First-principles data

monoclinic Li$_{2}$(N$_{3}$)Cl (C2/m) by r²SCAN -> net magnetization 0.00 μB/atom
cubic perovskite SrPdH$_{3}$ by GGA-PBEsol -> net magnetization 0.00 μB/atom
rhombohedral Hf$_{3}$CS$_{2}$ (R$\bar{3}$m) by r²SCAN -> net magnetization 0.00 μB/atom
tetragonal PrB$_{2}$C$_{2}$ (I4/mcm) by r²SCAN (remark: 4f moments left out) -> net magnetization 0.00 μB/atom
tetragonal RbH$_{4}$Cl$_{5}$ (I$\bar{4}$) by r²SCAN -> net magnetization 0.00 μB/atom
trigonal In$_{3}$NbO$_{6}$ (P312) by r²SCAN -> net magnetization 0.00 μB/atom
ScTcC2 (R-3m) by r²SCAN -> net magnetization 0.00 μB/atom
NbTeSe (P3m1) by r²SCAN (remark: the magnetic order is undecided) -> net magnetization 0.00 μB/atom
tetragonal CaCdN (P4/nmm) by r²SCAN -> net magnetization 0.00 μB/atom
rhombohedral NaAg$_{2}$BiCl$_{6}$ (R$\bar{3}$) by r2SCAN+rVV10 -> net magnetization 0.00 μB/atom
orthorhombic ThRu$_{2}$SiC (Cmcm) by GGA-PBEsol -> net magnetization 0.00 μB/atom
orthorhombic CsLiBaPbO$_{4}$ (Cmc2$_{1}$) by r²SCAN -> net magnetization 0.00 μB/atom